## o-HfO2 (Pca2_1), C–Y defect pair (C_O–Y_Hf), in its lowest form at each charge
DD-r²SCAN results
remark: not checked against measurements
relaxation volume (charge -1, Fermi level at the valence band top): 10.8 Å³
relaxation volume (charge -1, Fermi level at the conduction band bottom): 9.0 Å³
slope of the formation energy with tensile biaxial strain in the (001) plane (charge -1, Fermi level at the valence band top): -106 meV/%
slope of the formation energy with tensile strain under uniaxial stress along [100] (charge -1, Fermi level at the valence band top): -70 meV/%